First-principles data

Task: estimate the r²SCAN+rVV10 result for the band of the antisymmetric Mo-Cl stretch of Cl bonded to Mo (mixed with the skeletal bend at Mo bonded to three Cl and two N; skeletal bend at Si bonded to four N; one mode per cell) at the reacting site after the step N-MoCl4* + NH3 → N-MoCl3(NH2)* + HCl (earlier: MoCl5 binds at N-H and loses Cl as HCl; one surface proton had also moved) on β-Si3N4(0001) with 6.0 NH2/nm² and 6.0 NH/nm² (cell area 1.5 nm²) (remark: such values missed their lab check in r2SCAN+rVV10; the product may have lower forms; less sure, as it couples to atoms that were held).
Answer: wave number (harmonic) 325 cm⁻¹ and ω_harm (D in place of H) 325 cm⁻¹

Task: estimate the transition-state theory on ωB97M-V//r²SCAN+rVV10 result for the reaction O-[C4H12NSi]* + HfCl4 → O-HfCl3* + [C4H12NSi]Cl at a full inhibitor layer of bis(dimethylamino)dimethylsilane (bound by SiMe2(NMe2)2 + H* → SiC4H12N* + C2H7N; 1.7 per nm²) on amorphous HfO2 with 6.7 OH per nm² (1.19 nm² cell, gas at 10 Pa) (remark: not checked against measurements; an unconfirmed saddle; one patch of a glass that a learned potential made; with estimated vibrations).
Answer: log10 of the net rate per site in s⁻¹ at 150 °C, for this reaction in the absence of competing ones -26.5, log10 of the net rate per site in s⁻¹ at 250 °C, for this reaction in the absence of competing ones -18.9 and log10 of the net rate per site in s⁻¹ at 350 °C, for this reaction in the absence of competing ones -13.8

Q: What does r²SCAN ΔSCF on r²SCAN+rVV10 geometries give for an O atom (in C4H8O; bonded to C, and to Si of the surface) of reacted butanal (inserted into a surface Si-Si bond) on Cl-terminated Si(100)-(2×1) (one Cl per dimer atom) (adsorbed at a surface density of 0.85 × 10¹⁴ per cm²) (remark: other products may be lower)?
A: The O 1s core ionization energy (relative to the vacuum level of the surface with no adsorbate, calibrated using one experimental peak) is 537.15 eV.

Q: What does r²SCAN+rVV10 give for a C atom (in C8H20N2Si; bonded to N and 3 C; C-N 1.51 Å, C-C 1.52 to 1.53 Å) of reacted SiH2(NHtBu)2 (split into C8H21N2Si (on Ru) and H (on Ru)) on bare Ru(0001) surface (adsorbed at a surface density of 0.63 × 10¹⁴ per cm²) (remark: other products may be lower)?
A: The height z (z = 0 at the top heavy atom of the adsorbate-free surface) is 3.3 Å.

Q: What does r²SCAN+rVV10 give for the band of the rock of CH3 bonded to C (mixed with the rock of CH3 bonded to N; the 2nd highest in wavenumber of 4 such; 4 modes per cell) at the reacting site after the step O-H* + Hf(NEtMe)4 → O-Hf(NEtMe)3* + HNEtMe on a-SiO2 with 4.1 surface OH sites per nm² (cell area 1.5 nm²) (remark: not checked against measurements; one small patch, and a learned potential made the glass; the product may have lower forms)?
A: The infrared intensity per cell for polarization perpendicular to the surface is 61 km/mol.

Q: What does a collision-limit estimate on CCSD(T)//PBE0-D3(BJ) with Lindemann falloff give for the gas-phase reaction SiBr3CH3 → SiBr3 + CH3 (remark: not checked against measurements)?
A: The log10(k_max / s⁻¹) at 300 °C in 100 Pa N2, with k_max an upper bound on the rate constant is -15.8.

Task: estimate the optB88-vdW//rev-vdW-DF2 result for an adlayer of CH3O on Si-terminated TiSi(210) (axes b < c < a) (0.97 nm² cell) (remark: not checked against measurements).
Answer: adlayer formation energy per adsorbate at 1.0 nm⁻², from CH4(g), H2O(g) and H2(g) -0.26 eV, adlayer formation energy per adsorbate at 2.1 nm⁻², from CH4(g), H2O(g) and H2(g) -0.28 eV, adlayer formation energy per adsorbate at 3.1 nm⁻², from CH4(g), H2O(g) and H2(g) -0.25 eV, adlayer formation energy per adsorbate at 4.1 nm⁻², from CH4(g), H2O(g) and H2(g) -0.25 eV, adlayer formation energy per adsorbate at 6.2 nm⁻², from CH4(g), H2O(g) and H2(g) -0.14 eV and adlayer formation energy per adsorbate at 8.2 nm⁻², from CH4(g), H2O(g) and H2(g) 0.00 eV

Task: estimate the B3LYP-D4/C-PCM result for the intermediate in the aqueous oxidation of the In-P bond of In(OH)2(H2O)-PH2 (a cluster model of InP) by Cl2 (3 further explicit waters, etchant at 1 mol/L, multistep oxidation; at this point: with the bond whole and no new group other than water on the metal after the oxidant has split).
Answer: distance between the central In and the leaving P 2.805 Å

Q: What does r²SCAN+rVV10 give for tetragonal P42/nmc HfO2 with Sc and Nb substituting 6.25% and 6.25% of the cations, respectively (cell and ions relaxed to zero stress, single Hf28Sc2Nb2O64 SQS cell) (remark: this method missed its lab check; the tetragonal cell is distorted, and is tetragonal only on average; the cell is held, and may deform if free; linear only in small fields; functionals disagree widely)?
A: The orientationally averaged static dielectric constant, clamped cell is 49.5, the smallest principal value of εr^S (static) is 18.2, the intermediate principal static κ at fixed strain is 59.9 and the highest principal static k value at fixed strain is 70.4.

Q: What does r²SCAN+rVV10//rev-vdW-DF2 give for *Ta(NH3)Cl3 → *Ta(HCl)(NH2)Cl2 on ε-TaN(10-11) (N-terminated) (remark: this method puts whole depositions too far uphill)?
A: The energy change of the surface reaction, each species adsorbed on its own is 1.47 eV.

Task: estimate the r2SCAN result for carbon in an interstitial position in baddeleyite (O2Zr) (lowest-energy configuration for each charge state) (remark: not checked against measurements).
Answer: (+4/+2) transition level above the valence band 1.60 eV, pressure coefficient of the (+4/+2) transition level relative to the valence band maximum -41 meV/GPa and pressure coefficient of EC − ε(+4/+2) 41 meV/GPa

Task: estimate the rev-vdW-DF2 result for cyclo[C(CH2CH3)CH2CH2CH2CH2] adsorbed on Al/Co-terminated CoAl(110) (remark: some starts fell apart, so it may be short-lived).
Answer: Bader net charge Q_ads -0.33 e, ΔWF on adsorption, 0.91 nm² per adsorbate -0.79 eV and wavenumber of the stiffest harmonic adsorbate mode 3009 cm⁻¹

Q: What does r2SCAN give for magnesium in an interstitial position in theta-Al2O3 (in the lowest-energy configuration along its migration path) (remark: a rival form or path lies close; not checked against measurements)?
A: The ΔV_rel (q = +2, EF = EV) is 11.9 Å³ and the trace of the relaxation volume tensor for q = +2, EF at the CBM is 26.3 Å³.

Q: What does harmonic transition-state theory on rev-vdW-DF2 give for the surface reaction *HF → *F + *H on the Mo(110) surface already carrying 10.7 fluorine atoms per nm² (surface cell area 1.12 nm²) (remark: this method missed its lab check on clean surfaces' barriers; an adsorbed state may be short-lived; the layer has a lower arrangement that the search missed; the layer rearranges into a higher form than its reference, and a lower one may exist)?
A: The log10 of the forward rate constant in s⁻¹ at 200 °C is 9.8, the log10 of the forward rate constant in s⁻¹ at 300 °C is 10.4 and the log10 of the forward rate constant in s⁻¹ at 400 °C is 10.9.

Task: estimate the r²SCAN+rVV10 result for rutile TiO2 codoped with 1 Y_Ti and 1 F_O per 8 f.u. (minimum-energy configuration among those examined, no residual stress, sp. gr. Cm, rutile parent-cell axes (a ≤ b)) (remark: this method missed its lab check; undoped rutile TiO2 comes out much too soft).
Answer: soft TO mode frequency for E ∥ a 177 cm⁻¹, soft phonon frequency for polarization along b 177 cm⁻¹, soft-mode frequency (E ∥ c) 117 cm⁻¹, soft-mode dielectric strength normalised to the sum over all polar phonons (E ∥ a) 0.62, ratio of the soft-mode dielectric strength to the ionic permittivity along b 0.62 and proportion of the ionic dielectric response along c arising from the soft phonon 0.26

Task: estimate the scalar-relativistic Hartree-Fock result for an isolated pair of neutral Si and Te atoms (lowest electronic state found, classical scattering by the repulsive part of the potential, by centre-of-mass energy) (remark: not checked against measurements).
Answer: momentum-transfer cross section at 100 eV 4.24 Å², momentum-transfer cross section at 300 eV 2.47 Å², momentum-transfer cross section at 1000 eV 1.27 Å² and momentum-transfer cross section at 3000 eV 0.600 Å²